First-principles data

compound & symmetry & theory & E_f [eV atom⁻¹] \\
\hline
tetragonal NiCo2FeN & P4/mmm, #123 & r2SCAN+rVV10 & -0.04 \\